Simulation summary

An In atom (neighbours O at 2.10, 2.10, 2.27 and 2.32 Å; nearest metal Zn at 2.84 Å; 1.92 Å from the defect) with the most spin in its sphere at an O vacancy (charge +1; the missing O was bonded to 1 In and 3 Zn; nearest metals Zn at 1.9 Å, In at 1.9 Å, Zn at 2.3 Å, Zn at 2.5 Å and Zn at 3.5 Å) in amorphous In-Ga-Zn oxide (In:Ga:Zn = 1:1:2) was studied in HSE06 on r2SCAN geometries (remark: a learned potential made the glass; this form is never the stable one in HSE06), where its net s spin on the atom (in its PAW sphere) equals 0.129 electrons, its net p spin on the atom (in its PAW sphere) equals 0.077 electrons and its net d spin on the atom (in its PAW sphere) equals 0.010 electrons. Within RPBE, Cu [Fm-3m] (under (110)[001] shear, all other stress components relaxed) (remark: past the first instability in r2SCAN) is found to have a true shear stress (at 21% shear strain) of 12.0 GPa, a true shear stress (at 24.5% shear strain) of 12.9 GPa, a true shear stress (at 26.8% shear strain) of 13.0 GPa, a true shear stress (at 28% shear strain) of 13.0 GPa, a true shear stress (at 29.8% shear strain) of 12.7 GPa and a true shear stress (at 31.5% shear strain) of 12.3 GPa. an isolated pair of neutral Rh and Bi atoms (lowest electronic state found) was studied in scalar-relativistic r2SCAN, where its highest occupied orbital energy (0.9 Å apart) equals -5.03 eV, its highest occupied orbital energy (1 Å apart) equals -4.98 eV, its highest occupied orbital energy (1.1 Å apart) equals -4.89 eV, its highest occupied orbital energy (1.2 Å apart) equals -4.68 eV, its highest occupied orbital energy (1.3 Å apart) equals -4.63 eV and its highest occupied orbital energy (1.4 Å apart) equals -4.23 eV. Within ωB97M-V/SMD//B3LYP-D4 with no outer waters, aqueous [Ti(C6H4O2)2(H2O)2] (distorted octahedral, singlet, ligand bound by 4 phenolic O; ligand, in any protonation state: catecholate) is found to have an intrinsic atomic orbital charge on Ti of 1.52 e, a mean intrinsic atomic orbital charge per catecholate ligand of -0.96 e, a mean intrinsic atomic orbital charge per water ligand of 0.20 e and an intrinsic atomic orbital charge on the most positive H of 0.447 e. Within r2SCAN (VASP), Sb substituting for Ga at an intrinsic stacking fault (ISF) on (111) in GaP [F-43m] (in the q = 0 charge state) is found to have a Bader charge of Sb (on the site nearest the fault plane) of 0.8 e, a shortest Sb-P distance (on the site nearest the fault plane) of 2.654 Å, a displacement of Sb off its site (on the site nearest the fault plane) of 0.07 Å, a Bader charge of Sb (far from the fault) of 0.7 e, a shortest Sb-P distance (far from the fault) of 2.642 Å and a displacement of Sb off its site (far from the fault) of 0.06 Å. The etch step (*N)2(*NH)SiF + H2O(g) → (*N)2SiF(OH)···*NH2 (H2O adding across the Si-N back bond (to *NH)) on β-Si3N4(0001) with 6.0 NH2 and 6.0 NH per nm² (1.50 nm² cell) was studied in r2SCAN+rVV10, where its zero-point correction to the activation barrier (from the adsorbed state) equals -0.07 eV, its zero-point correction to the transition-state energy (relative to the separated reactants) equals 0.01 eV, its zero-point correction to the adsorption energy before reaction equals 0.07 eV and its zero-point correction to the reaction energy (from the separated reactants to the product) equals 0.16 eV. interstitial C at the asymmetric 35.4° grain boundary (1 -4 1)/(-11 -4 5) (Σ27) in bcc Mo (site ranked 64 of 67 from the most stable by a learned potential, 0.79 solute atoms per nm²) was studied in PBEsol + Landauer transport (remark: the same calculation in r2SCAN missed its lab check on pure metals' clean boundaries), where its specific resistance added to the clean boundary's equals 0.030 fΩ m², its specific resistance equals 0.938 fΩ m², its mean electron reflection probability (incident from the (1 -4 1) grain) equals 54.5 %, its mean electron reflection probability (incident from the (-11 -4 5) grain) equals 53.8 % and its Landauer conductance per area equals 0.5773 ×10¹⁵ S/m². Within HSE06, the Σ43 (335)[1-10] symmetric tilt grain boundary in diamond-cubic Si (remark: from thin grains and few k-points, so it can be tenths of an eV off; may depend on the cell's size) is found to have a computed band gap of 1.39 eV, a highest occupied level relative to the bulk valence band maximum of -0.12 eV and a lowest empty level relative to the bulk conduction band minimum of 0.13 eV. An O atom (bonded to 3 In and 1 Zn at 2.08 to 2.27 Å) in low-density amorphous InGaZnO4 (4.75 g/cm³) (quenched sample no. 3, free of defects) was studied in r2SCAN with semicore states (remark: such values missed their lab check; a learned potential made the glass), where its quadrupole coupling C_Q of ¹⁷O equals 1.87 MHz. a lone Ni atom on free-standing graphene with a single C vacancy, strained by +4% biaxially (as adsorbed) was studied in r2SCAN+rVV10 (remark: this method missed its lab check), where its distance from the sheet's mid-plane equals 0.79 Å. Mg_i in C [Fd-3m] (charge state 0, 1×10²⁰ defects per cm³) was studied in HSE06 (partly with r2SCAN force constants) + T-matrix and Boltzmann transport (remark: the same calculation in r2SCAN missed its lab check; from a small supercell, whose images affect the defect strongly), where its mean phonon-defect scattering rate (4 THz) equals 1.3 ns⁻¹, its mean phonon-defect scattering rate (6 THz) equals 12 ns⁻¹, its mean phonon-defect scattering rate (8 THz) equals 160 ns⁻¹, its mean phonon-defect scattering rate (12 THz) equals 220 ns⁻¹, its mean phonon-defect scattering rate (16 THz) equals 200 ns⁻¹ and its mean phonon-defect scattering rate (24 THz) equals 200 ns⁻¹. Sr-doped rock-salt MgO (1 Sr replacing Mg in 16 formula units) (stress-free, space group Im-3m, pseudocubic axes a ≤ b ≤ c) was studied in r2SCAN+rVV10 (remark: not checked against measurements), where its lattice constant a equals 4.270 Å, its lattice constant b equals 4.270 Å, its lattice constant c equals 4.270 Å and its volume per formula unit equals 19.46 Å³. pseudomorphic Co/Al(100) was studied in r2SCAN+rVV10 (remark: this method missed its lab check on wetting), where its binding energy per atom of the first monolayer against free atoms (positive if bound) equals 4.42 eV and its energy per atom to bury the first monolayer under the substrate's top layer equals -1.39 eV. Within r2SCAN, an O vacancy next to 2 N incorporated in place of 2 O near the interface of an amorphous SiO2 film on amorphous InGaZnO4 in model 2 (6.6 Å from interface 1 on the amorphous InGaZnO4 side) (remark: one site in one model; the glass itself may hold the carrier; the defect moves or rebonds away from this site; an unsure charge correction; the same calculation in HSE06 missed its lab check) is found to have a transition level above valence band of amorphous InGaZnO4 (+3/+2) of 1.11 eV. Within LAK on r2SCAN geometries, an O atom (neighbours Ga at 1.85 Å (which has 4 O), Ga at 1.90 Å (4 O), Zn at 2.19 Å (5 O), Ga at 2.26 Å (5 O); 3.11 Å from the defect) at an O vacancy holding one H (charge -1; as H on metal; the missing O was bonded to 1 Ga and 3 Zn; nearest metals Ga at 1.6 Å, Zn at 1.6 Å, Ga at 2.0 Å, Ga at 3.2 Å and Ga at 3.3 Å) in amorphous InGaZnO_x (In/Ga/Zn molar ratio 1/3/2) (remark: such values missed their lab check; a learned potential made the glass; it may ionize in a larger cell; metals trap two of the electrons, and in HSE06 such forms are almost never as stable as charge +1) is found to have a quadrupole coupling C_Q of ¹⁷O of 4.23 MHz and a field-gradient asymmetry η of 0.76. Within rev-vdW-DF2, W_6/ML-WSe2 (ML = monolayer) (before reaction with the surface) (remark: the same calculation in r2SCAN+rVV10 missed its lab check) is found to have an energy of the heaped or upright form less the flat-lying form of -2.75 eV.